DFT results

rhombohedral Mg3Sc6Hf2Te16 (R3m)
functional: HSE06
computed band gap including spin-orbit coupling: 0.62 eV

orthorhombic Ti7Sn16TeO48 (Fmmm)
functional: HSE06
computed band gap including spin-orbit coupling: 1.86 eV
theoretical density: 6.22 g/cm^3
energy relative to the most stable decomposition products: 57 meV atom⁻¹

cubic Mg3Zn12GeSe16 (I-43m)
functional: r2SCANh
computed band gap including spin-orbit coupling: 1.55 eV
theoretical density: 4.76 g/cm^3
energy relative to the most stable decomposition products: 53 meV atom⁻¹

tetragonal Zr25O30SeS19 (I4)
functional: HSE06
computed band gap including spin-orbit coupling: 1.81 eV
theoretical density: 5.84 g/cm^3
energy relative to the most stable decomposition products: 35 meV atom⁻¹